Within r²SCAN + one-dimensional multiphonon theory with HSE06 coupling, an interstitial F atom (F_i) in monoclinic HfO2 (total magnetic moment 1 μB for q = 0 and 0 μB for q = -1, metastable configuration at q = -1) (remark: the host also self-traps holes; from an extrapolated curve; such values missed their lab check badly, and real capture can be far faster) is found to have a direct non-radiative multiphonon capture cross-section for holes at 300 K, defect initially in charge state -1 of 7.9e-15 cm².
A substitutional S impurity at the O site (S_O) in monoclinic ZrO2 in #14 (at the O site with 3 Zr neighbors (average distance 2.09 Å), spin moment 0 μB in the +2 charge state and 1 μB in the +1 charge state) was studied in HISS + one-dimensional multiphonon theory with HSE06 coupling (remark: it has rearranged away from the named sites; a lower electronic state was found; one charge is never the lowest (negative U); the host also self-traps holes; depends on where the coupling is taken; such values missed their lab check badly, and real capture can be far faster), where its direct non-radiative multiphonon capture cross-section for holes at 300 K, defect initially in charge state +1 equals 3.1e-18 cm².
An interstitial N atom (N_i) in β-Ga2O3 (total magnetic moment 1 μB for q = 0 and 0 μB for q = -1, metastable configuration at q = 0) was studied in HISS + one-dimensional multiphonon theory with HSE06 coupling (remark: the carrier changes its orbital on the way; the host also self-traps holes; from an extrapolated curve; other routes probably dominate; near or past the s-wave limit, so it only shows fast capture; such values missed their lab check badly, and real capture can be far faster), where its direct non-radiative multiphonon capture cross-section for holes at 300 K, defect initially in charge state -1 equals 7.1e-18 cm².
A substitutional Ca impurity at the Ga site neighboring a N vacancy (Ca_Ga–V_N) in wurtzite GaN (total magnetic moment 0 μB for q = +2 and 1 μB for q = +1) was studied in HSE06 + one-dimensional multiphonon theory (remark: such values missed their lab check badly, and real capture can be far faster), where its direct non-radiative multiphonon capture cross-section for holes at 300 K, defect initially in charge state +1 equals 4.2e-17 cm², its direct non-radiative multiphonon capture cross-section for holes at 150 K, defect initially in charge state +1 equals 9.9e-18 cm², its direct non-radiative multiphonon capture cross-section for holes at 450 K, defect initially in charge state +1 equals 7.3e-17 cm², its Cp (300 K, direct multiphonon capture, defect charge q = +1 before capture) equals 4.2e-10 cm³/s and its activation energy of the hole capture cross section near 300 K for charge state +1 equals 0.04 eV.
N on the Si site (N_Si) in β-Si3N4 (total magnetic moment 0 μB for q = -1 and 1 μB for q = -2) was studied in DD-r²SCAN + one-dimensional multiphonon theory with HSE06 coupling (remark: other routes probably dominate; such values missed their lab check badly, and real capture can be far faster), where its direct non-radiative multiphonon capture cross-section for holes at 300 K, defect initially in charge state -2 equals 5.1e-20 cm².
An In vacancy (V_In) in InGaZnO4 in #10 (cation-ordered model, 6-fold O-coordinated In site, mean neighbour distance 2.19 Å, spin moment 2 μB at charge -1 and 1 μB at charge -2) was studied in r²SCAN + one-dimensional multiphonon theory with HSE06 coupling (remark: one charge is never the lowest (negative U); from an extrapolated curve; such values missed their lab check badly, and real capture can be far faster), where its electron trapping cross-section at 300 K, direct multiphonon mechanism, trap charge -1 before capture equals 1.6e-21 cm².
Sb on Al's site in α-Al2O3 in R-3c (net spin 1 μB at charge +1 and 0 μB at charge 0) was studied in DD-r²SCAN + one-dimensional multiphonon theory with HSE06 coupling (remark: one charge is never the lowest (negative U); other routes probably dominate; such values missed their lab check badly, and real capture can be far faster), where its electron trapping cross-section at 300 K, direct multiphonon mechanism, trap charge +1 before capture equals 1.4e-24 cm².
A substitutional As impurity at the Si site neighboring an interstitial H atom (As_Si–H_i) in α-quartz SiO2 (total magnetic moment 1 μB for q = -1 and 0 μB for q = -2, metastable configuration at q = -2) was studied in HSE06 + one-dimensional multiphonon theory (remark: it has rearranged away from the named sites; one charge is never the lowest (negative U); the pair isn't bound at some charges; one vibration describes it poorly; the repulsion is overstated; such values missed their lab check badly, and real capture can be far faster), where its electron trapping cross-section at 300 K, direct multiphonon mechanism, trap charge -1 before capture equals 3.1e-24 cm², its electron trapping cross-section at 450 K, direct multiphonon mechanism, trap charge -1 before capture equals 2.3e-22 cm² and its electron trapping coefficient at 300 K via direct multiphonon emission, trap charge state -1 prior to capture equals 5.1e-17 cm³/s.
Within HISS + one-dimensional multiphonon theory with HSE06 coupling, a substitutional Pd impurity at the Si site (Pd_Si) in 4H-SiC in #186 (h configuration on the Si sublattice, M(q = +2) = 0 μ_B, M(q = +1) = 1 μ_B) (remark: other routes probably dominate; such values missed their lab check badly, and real capture can be far faster) is found to have a direct non-radiative multiphonon capture cross-section for holes at 300 K, defect initially in charge state +1 of 1.5e-20 cm².
Within HISS + one-dimensional multiphonon theory with HSE06 coupling, a substitutional Si impurity at the N site (Si_N) in 2H-AlN (total magnetic moment 2 μB for q = +1 and 1 μB for q = 0) (remark: the carrier changes its orbital on the way; from an extrapolated curve; other routes probably dominate; depends on where the coupling is taken; such values missed their lab check badly, and real capture can be far faster) is found to have a direct non-radiative multiphonon capture cross-section for holes at 300 K, defect initially in charge state 0 of 3e-24 cm².
Within DD-r²SCAN + one-dimensional multiphonon theory with HSE06 coupling, substitutional B neighboring substitutional Zn (B_Si–Zn_Si) in Si-I (total magnetic moment 0 μB for q = -1 and 1 μB for q = -2) (remark: the pair isn't bound at some charges; such values missed their lab check badly, and real capture can be far faster) is found to have an electron trapping cross-section at 300 K, direct multiphonon mechanism, trap charge -1 before capture of 1.3e-16 cm².